DFT results

Crystal, Space group, Case, Functional, Remark, Result
As1 Be2 Li2 P1, "P6̄m2, no. 187", -, r2SCAN, -, conduction-band effective mass 0.31 m₀
Au1 Hf2 Pd1, "Fm3̄m, no. 225", -, HSE12s, -, D(E) averaged from about 0.2 eV below to about 0.2 eV above E_F 0.888 states/eV per atom; mean Fermi speed 4.863 10⁵ m/s; VRH shear modulus G 23.00 GPa; Young's modulus E in the Hill approximation 65.74 GPa; elastic stiffness constant C11 167.7 GPa; elastic stiffness constant C12 148.6 GPa
MnFeB2, Amm2, +1.5% biaxial strain in the (001) plane, PBEsol, -, D(E) averaged from about 0.2 eV below to about 0.2 eV above E_F 0.541 states/eV per atom; mean Fermi speed 2.936 10⁵ m/s; spin polarization around the Fermi energy -37.56 %; maximum local spin moment 1.634 Bohr magnetons; E_strained − E_unstrained 5.941 meV/atom; average in-plane stress (tensile positive) 7.969 GPa
L12 ZnPt₃, -, in the unit cell of CoPt₃, r2SCAN+rVV10, doubtful, D(E) averaged from about 0.2 eV below to about 0.2 eV above E_F 0.854 states/eV per atom; mean Fermi speed 4.317 10⁵ m/s